Simulation summary

## Mg6Mn2Al5 [C2/m]
a learned potential, on a structure that the potential relaxed and DFT didn't results
equilibrium volume V0 from ML force field relaxation only (no DFT relaxation): 17.97 Å^3/atom
MLIP formation energy (MLIP-relaxed structure, no DFT relaxation): -0.078 eV/atom
ΔE_MLIP vs. competing phases (MLIP-relaxed, not DFT-relaxed): 53 meV per atom